DFT results

When the (001) surface of fibrous red P (space group P-1) (ending in P over 3 P, from the bulk band edges) is calculated with r2SCAN+rVV10, the electron affinity χ is 4.0 eV.
When alpha-zinc(II) sulfate (011) (terminated by a half layer of ZnO₂, with O beneath) is calculated with r2SCAN, the surface energy per unit area is 0.5 J m-2.
When an O monovacancy in SrBiO₂Br (space group #63) is calculated with r2SCAN with HSE06 band edges (remark: further charges may be stable), the unpaired electron number in the q = +2 state is 0.00, the unpaired electron number in the q = 0 state is 0.00 and the unpaired electron number in the q = -1 state is 1.
When CaMn₈S₁₆ (0001) (space group #164) (terminated by 4 S, with 4 Mn beneath) is calculated with r2SCAN+rVV10, the surface energy per unit area is 0.2 J m-2.
We ran r2SCAN with HSE06 band edges on substitutional Ho on the Cd site in rock-salt cadmium monosulfide (space group #225) (defect formation energy minimized over growth conditions) (remark: Its formation energy is below zero at every Fermi level, so either the crystal takes up this defect in bulk, or a competing phase that would limit it isn't listed) and found that its energy of defect formation with the Fermi level at the gap centre is -0.93 eV.
When Li₂CuW₂O₈ (2-10) (space group #2) (terminated by O (out of CuO₄), with Li (out of LiO₂), 2 O (out of LiO₂), W, CuO₃ (out of CuO₄) and W beneath) is calculated with r2SCAN, the position of filled surface states above the valence band edge is 0.17 eV, the offset of the empty surface band minimum below the bulk CBM is 0.46 eV and the directionally averaged tensile surface stress is 0.7 N/m.
We ran r2SCAN+rVV10 with HSE06 band edges on an Ag-on-In antisite defect in AgInSeS (space group #9) (remark: further charges may be stable) and found that its unpaired electron number in the q = 0 state is 2, its unpaired electron number in the q = -1 state is 1 and its unpaired electron number in the q = -2 state is 0.00.
When the (001) facet of gillespite II (BaFeSi₄O₁₀) (Ba-terminated, with 2 O beneath) is calculated with r2SCAN+U, the vertical relaxation of surface barium (negative towards the centre of the slab) is -0.46 Å.
We ran r2SCAN with HSE06 band edges on a Cd monovacancy in Hg₂CdZnS₄ (space group #121) (defect formation energy minimized over growth conditions) and found that its defect formation energy ΔHD,q (q = +4, EF = EV) is -0.04 eV, its defect formation energy ΔHD,q (q = +3, EF = EV) is 0.42 eV, its defect formation energy ΔHD,q (q = +2, EF = EV) is 0.56 eV, its defect formation energy ΔHD,q (q = 0, EF = EV) is 1.83 eV and its defect formation energy ΔHD,q (q = -2, EF = EV) is 3.21 eV.
We ran r2SCAN on iron digermanide (10-1) (space group #12) (Ge-terminated, with Ge and Fe beneath) and found that its surface energy per unit area is 1.0 J m-2.
When Ba₂SiSe₄ (10-1) (space group #11) (Ba-terminated, with Se beneath) is calculated with r2SCAN+rVV10, the surface energy per unit area is 0.4 J m-2.
We ran r2SCAN on a neutral Zn monovacancy in Ba₂Zn₂F₉ (space group #62) (4c position, (x, y, z) = (0.08, 0.25, 0.74), zinc-rich environment) and found that its formation energy without structural relaxation is 9.75 eV and its change in net magnetic moment is 0.0 μ_B.
We ran r2SCAN+rVV10 on GdHBrCl (space group #164) and found that its total magnetic moment per atom is 0.0 μB per atom.
We ran r2SCAN+rVV10 on a random alloy of BiAsTe₃ (space group #166) and found that its mean separation between nearest-neighbor bismuth and tellurium atoms is 3.14 Å and its mean separation between nearest-neighbor arsenic and tellurium atoms is 2.99 Å.
When substitutional Mn on the Mg site in MgCdO₂ (space group #166) (defect formation energy minimized over growth conditions) is calculated with r2SCAN with HSE06 band edges, the energy of defect formation with the Fermi level at the gap centre is -1.47 eV.
When Li on Cd's site in MgCd3S4 (space group P-43m) is calculated with r2SCAN+rVV10 with HSE06 band edges, the zero-phonon transition energy for electron capture by the q = 0 defect is 2.17 eV, the lattice relaxation energy for electron capture by the 0 charge state is 0.75 eV, the mean phonon energy Eph for capture of an electron by the 0 charge state is 23 meV, the Huang–Rhys factor (lower bound) for electron capture in the 0 charge state is 31.9, the classical barrier for nonradiative electron capture in the 0 charge state is 0.68 eV and the luminescence peak if a centre of charge 0 captures an electron radiatively is 1.42 eV.
When Sc₂Co₃Ir (10-11) (space group #166) (Co-terminated, with Sc beneath) is calculated with r2SCAN, the electron work function is 3.5 eV.
We ran HSE06 on migration of the Zr interstitial in garnet Y₃Al₅O₁₂ (space group #230) (q=+2) (remark: At the highest saddle the closed shell isn't the lowest electronic state; If the spin changes on the way, to 2 unpaired electrons, the barrier in r2SCAN could be as low as 1.94 eV; If the spin changes on the way, to 2 unpaired electrons, the barrier in HSE06 could be as low as 2.12 eV) and found that its barrier to long-range migration in three dimensions is 2.26 eV.
When ErTiSi (001) (space group #129) (Er-terminated, with Si beneath) is calculated with r2SCAN (remark: 4f moments left out), the magnetic moment within the atomic spheres of the uppermost Ti atoms is 0.63 μ_B.
When strontium bismuth tantalum oxide (space group #36) is calculated with r2SCAN+rVV10, the hull distance is 120 meV per atom, the cohesive energy Ec is 6.06 eV per atom, the theoretical density is 7.35 g/cc and the ΔHf (incl. SOC) is -2.482 eV per atom. When it is measured, the density is 8.801 g/cm³ (from XRD lattice parameters).
When substitutional Li on the Cd site in MgCdZn₂Se₄ (space group #121) (defect formation energy minimized over growth conditions) is calculated with r2SCAN+rVV10 with HSE06 band edges (remark: further charges may be stable), the defect formation energy ΔHD,q (q = +1, EF = EV) is 1.53 eV, the defect formation energy ΔHD,q (q = 0, EF = EV) is 0.96 eV and the defect formation energy ΔHD,q (q = -1, EF = EV) is 1.40 eV.
We ran r2SCAN on the (210) surface of Gd2Si2O7 (space group Pnma) (ending in O over O) and found that its vertical relaxation of surface oxygen (negative towards the centre of the slab) is -0.15 Å.
We ran HSE06 on Li at an interstitial site in dithorium oxide phosphate (space group #64) (remark: further charges may be stable) and found that its (0/+) charge transition level above the VBM is 6.02 eV and its (0/+) charge transition level below the CBM is 0.93 eV.
We ran r2SCAN with HSE06 band edges on the O self-interstitial in ilmenite lithium metaniobate (defect formation energy minimized over growth conditions) and found that its energy of defect formation with the Fermi level at the gap centre is 2.24 eV.
We ran r2SCAN with HSE06 band edges on N on O's site in CaWO4 (space group I41/a) and found that its (2+/3+) charge transition level above the VBM is 0.78 eV, its (2+/3+) charge transition level below the CBM is 4.91 eV, its (+/2+) charge transition level above the VBM is 1.51 eV, its (+/2+) charge transition level below the CBM is 4.17 eV, its (0/+) charge transition level above the VBM is 1.73 eV and its (0/+) charge transition level below the CBM is 3.96 eV.
We ran r2SCAN on the (010) surface of Ca8Al3 (space group P-1) (ending in half a plane of Ca over Al and 2 Ca and, on the other side, ending in half a plane of Ca over Ca2Al) and found that its mean surface excess energy per unit area is 0.72 J m-2 and its average isotropic surface stress (positive = tensile) is 0.4 N/m.
We ran r2SCAN on Gd₂IrO₆ (120) (space group #19) (terminated by a half layer of O, with a half layer of O, O, IrO, O, Gd₂IrO₇ and Gd beneath) and found that its surface energy per unit area is 1.1 J m-2.
We ran HSE06 on a learned potential's paths on vacancy-mediated O self-diffusion in foordite tin niobate (ion charge: -2, path: the easiest) and found that its migration barrier is 0.80 eV.
When Ba₄AgAuO₆ (100) (space group #63) (O-terminated, with O and 2 Ba beneath) is calculated with r2SCAN, the vertical relaxation of surface oxygen (negative towards the centre of the slab) is -0.06 Å.
We ran r2SCAN with HSE06 band edges on a Cd monovacancy in Mg₂HgCdS₄ (space group #121) (remark: further charges may be stable) and found that its (3+/4+) charge transition level above the VBM is 0.02 eV, its (3+/4+) charge transition level below the CBM is 2.57 eV, its (2+/3+) charge transition level above the VBM is 0.28 eV, its (2+/3+) charge transition level below the CBM is 2.31 eV, its (0/2+) charge transition level above the VBM is 0.74 eV and its (0/2+) charge transition level below the CBM is 1.85 eV.
We ran r2SCAN on the (111) surface of L12 FePd3 (space group Pm-3m) (ending in FePd3 over FePd3) and found that its directionally averaged tensile surface stress is 2.0 N/m.
We ran r2SCAN+rVV10 on the (010) surface of Ba2ErCl7 (space group P21/c) (ending in Cl over Ba) (remark: 4f levels left out) and found that its position of filled surface states above the valence band edge is 0.33 eV and its directionally averaged tensile surface stress is 0.5 N/m.